DFT results

With PET-OMat-S+D3(BJ) (machine-learned potential), we obtain for SrAsH in R3m (+1.5% biaxial strain in the (0001) plane, other dimensions held) an E$_{strain}$ of 2.682 meV atom⁻¹ and an average in-plane stress (tensile positive) of 1.272 GPa.
Calculations on Nb$_2$PtV in P4$_2$/mmc, No. 131 ((100)-layered antiferromagnetic order) with HSE yield a N(E) within ~0.4 eV of E$_F$ of 0.539 states/eV per atom and a maximum local spin moment of 1.041 μ_B.
With r²SCAN, we obtain for Cd$_2$GeSe$_4$ in Aem2, No. 39 a V/N of 27.3 A^3/atom.
Calculations on Cd$_2$Pb$_3$S$_3$Se$_2$ in Imm2, No. 44 with GGA-PBEsol (remark: doubtful: the gap is so narrow that the bands may be inverted) yield a hole effective mass m$_h$* harmonically averaged over directions of 0.269 m_0.
Calculations on C$_4$H$_{12}$Br$_4$CuN$_2$ in C2/c, No. 15 (at 3 GPa) with SevenNet-0+D3(BJ) (machine-learned potential) yield a V/N of 10.4 A^3/atom.
Calculations on Ag$_2$AlInSSe$_3$ in P1, No. 1 with HSE yield a calculated bandgap energy of 1.81 eV.
Calculations on CrSb$_2$Zr$_6$ in P$\bar{6}$2m, No. 189 with OFR2 yield a V/N of 21.1 A^3/atom.
With GGA-PBEsol, we obtain for Hf$_2$S$_2$Se$_4$V in P$\bar{3}$m1, No. 164 (+1.6% axial strain along [0001] at fixed cross-section) a N(E) within ~0.2 eV of E$_F$ of 0.229 states/eV per atom, an electron spin polarization in an energy window around E$_F$ of 77.51 % and a maximum local spin moment of 1.489 μ_B.
With r²SCAN, we obtain for NbWGe in P4/nmm a V/N of 16.5 A^3/atom.
With MACE-MPA-0 (machine-learned potential), we obtain for Co$_3$Cu$_6$Ni$_2$Rh in I4/mmm, No. 139 a K$_0$ of 161 GPa.
With PET-OMat-S (machine-learned potential), we obtain for VW2AlC2 in P63/mmc a lowest zone-center optical phonon frequency (negative if imaginary) of 45.30 cm⁻¹.
With GGA-PBEsol, we obtain for Ga4Al2As3Sb3 in P3m1 (+3% biaxial strain in the (0001) plane) a V/N of 26.9 A^3/atom.
With GGA-PBEsol, we obtain for NbS in P$\bar{6}$m2, No. 187 (under biaxial strain of -2% in the (10$\bar{1}$0) plane) a N(E) within ~0.2 eV of E$_F$ of 0.564 states/eV per atom, a mean Fermi velocity ⟨v$_F$⟩ of 6.005 10⁵ m/s, an E$_{strain}$ of 15.15 meV atom⁻¹ and an average in-plane stress (tensile positive) of -8.037 GPa.
With GGA-PBEsol, we obtain for Li2BeSiTe4 in Ama2 an energy relative to the I$\bar{4}$ ordering of 139.9 meV atom⁻¹.
Calculations on Au$_3$InSb$_2$ in Cmcm, No. 63 (+1% axial strain in the [100] direction) with N12 yield a calculated bandgap energy of 0.00 eV.
Calculations on Pt2Co3Rh in Pmm2 with r²SCAN yield a maximum local spin moment of 2.180 μ_B.
Calculations on FeIr$_6$Ti in P$\bar{6}$m2, No. 187 with DFT-LDA (remark: not the ground state) yield a N(E) within ~0.2 eV of E$_F$ of 0.822 states/eV per atom, an electron spin polarization in an energy window around E$_F$ of 30.71 % and a maximum local spin moment of 2.079 μ_B.
With vdW-DF-C09, we obtain for ordered Sb$_4$Se$_{0.5}$S$_{2.5}$ in C2/m, No. 12 a calculated bandgap energy of 0.00 eV.
With PBEsol+DMFT, we obtain for CuFe$_2$MoPt$_4$ in P4/mmm, No. 123 (under biaxial strain of +0.75% in the (001) plane) a calculated bandgap energy of 0.00 eV.
With HSE, we obtain for Al$_3$As$_4$In$_3$P$_2$ in P3m1, No. 156 a cell parameter a of 4.109 Å, a unit-cell parameter c of 20.23 Å, a density of 4.418 g/cm3, an average nearest-neighbor distance ⟨d$_{NN}$⟩ of 2.481 Å, a smallest first-neighbour distance of indium of 2.559 Å and a longest In–neighbour distance in the first coordination sphere of 2.637 Å.
With PET-OMAD-S (machine-learned potential), we obtain for GeIn$_4$Mg$_4$ in Cm, No. 8 an enthalpy of formation of -0.06 eV/atom.
Calculations on Li$_{14}$N$_6$O$_3$P$_2$ in P$\bar{3}$, No. 147 (under biaxial strain of -2.4% in the (0001) plane) with GGA-PBEsol yield a V/N of 8.5 A^3/atom.
With PET-OMAD-S (machine-learned potential), we obtain for PbSn$_4$Te$_5$ in I4/m, No. 87 a Voigt–Reuss–Hill shear modulus of 22.17 GPa, an isotropic Young's modulus in the Voigt–Reuss–Hill (VRH) scheme of 57.05 GPa, an isotropic Poisson ratio (VRH) of 0.286, a polycrystalline longitudinal sound velocity of 3.262 km/s, a transverse sound velocity v$_t$ of the polycrystalline aggregate of 1.784 km/s and a θ$_D$^el of 187.6 K.
Calculations on Bi2InGaC2O2 in P3m1 (on the lattice of Y2InGaC2O2) with r²SCAN yield an elastic stiffness constant C$_{13}$ of 152.7 GPa, an elastic stiffness constant C$_{33}$ of 272.4 GPa, an elastic stiffness constant C$_{44}$ of 29.65 GPa, an isotropic Poisson ratio (VRH) of 0.398, a polycrystalline longitudinal sound velocity of 5.075 km/s and a transverse sound velocity v$_t$ of the polycrystalline aggregate of 2.090 km/s.